Q: What does DD-r2SCANH give for Ag$_2$MnSiS$_4$ (space group I-42m)?
A: The maximum site-projected spin moment is 4.510 μB.

Task: estimate the HLE16 result for Cs2NiBr5 (space group I4mm).
Answer: maximum site-projected spin moment 0.688 μB

Task: estimate the PBEsol result for a neutral H$_{\mathrm{i}}$ center in ScGe$_2$TaO$_8$ (space group I-4m2) (24-atom cell) (remark: doubtful: differences from other cells or methods may come from unequal k-meshes, smearings or other settings).
Answer: maximum site-projected spin moment 0.280 μB

Q: What does r2SCAN+rVV10 give for a two-dimensional structure of VSe$_2$ (vanadium diselenide)?
A: The maximum site-projected spin moment is 1.137 μB.

Q: What does PBEsol give for Na$_{12}$P$_4$SbSe$_{15}$ (space group R3m)?
A: The maximum site-projected spin moment is 0.251 μB.

Task: estimate the HSEsol result for the rhombohedral perovskite LaNiO$_3$ (11-20) surface (8.1 Å film).
Answer: maximum site-projected spin moment 1.066 μB

Task: estimate the r2SCAN result for the (110) surface of wolframite-type FeMoO4 (space group P2/c) (3.6 Å film).
Answer: maximum site-projected spin moment 3.668 μB

Task: estimate the HSE12s result for lacunar spinel Mo$_4$GaS$_8$ (space group F-43m).
Answer: maximum site-projected spin moment 0.249 μB